1. InZnAg2 (Fmmm): LDA average DOS within approximately ±0.4 eV of the Fermi level 0.301 states/eV per atom
2. Rb2NaInCl4 (P2/m), on the lattice of Rb2NaInBr4: N12-SX calculated bandgap energy 4.2 eV